We ran HSE06 at r²SCAN's lattice on an As-on-N substitution adjacent to a B-on-Ga substitution (As(N)–B(Ga)) in GaN (q = +4, point group C1) (remark: further local modes may be missing) and found that its mean distance from B to 2 N neighbours (for the defect's B) is 1.456 Å.